Calculated properties

r2SCAN run on hexagonal Y3Ir2CuAl3 (P-62m, no. 189) finished: second-order elastic constant C11 = 163 GPa, second-order elastic constant C12 = 91.1 GPa, second-order elastic constant C13 = 88.6 GPa, second-order elastic constant C33 = 173 GPa, second-order elastic constant C44 = 66.3 GPa
HSE06 run on monoclinic barium superoxide (Ba(O2)2) (C2, no. 5) finished: calculated direct gap Eg^dir = 2.36 eV
r2SCAN run on monoclinic Ni4Rh3Ir (C2/m, no. 12) (remark: metallic, and in good metals electrons carry most of the heat) finished: bulk-to-shear modulus ratio = 2.15, speed of longitudinal sound waves = 5.57 km/s, transverse speed of sound = 2.99 km/s, average sound speed v_avg = 3.34 km/s, Debye temperature = 428 K, minimum phonon thermal conductivity = 1.2 W m⁻¹ K⁻¹
r2SCAN run on Mn2TiGa (P4/mmm) finished: interband imaginary permittivity ε″ at 3 eV = 13, interband imaginary permittivity ε″ at 5 eV = 9.4